First-principles data

formula	symmetry	system	method	remark	result
CuGa2Sc	Cmcm	-	DFT-r2SCAN	-	elastic Debye temperature 408.5 K
In7Ti	Fm-3m	-	DFT-r2SCAN	-	density 7.510 g/cm³; mean distance to the nearest neighbour 3.217 Å; lattice constant a 9.098 Å; mean distance from the In site to its 12 nearest neighbours 3.217 Å
Ti8W	I4/mmm	in the unit cell of V8W	DFT-r2SCAN	-	density of states within about 0.2 eV of the Fermi level 1.448 states/eV per atom
ordered Rb1.5K0.5CaPb	Pm	+1% (100) biaxial strain	DFT-r2SCAN	-	volume 52.7 Å³/atom
ordered Na0.5Li0.5ScS2	P3m1	-1.5% (0001) biaxial strain	DFT-PBEsol	-	volume 18.3 Å³/atom
AlAsP2Sb2	I4/mmm	-	PET-OMAD-S (machine-learned potential)	without LO-TO splitting	highest zone-center phonon frequency 224 cm-1
Al2Cd2O4Se	P-3m1	-	r2SCAN+D3(BJ)	-	density of states within about 0.2 eV of the Fermi level 0.070 states/eV per atom
Cd4S2Sn3Te5	Cm	-	MACE-MPA-0 (machine-learned potential)	-	volume 32.8 Å³/atom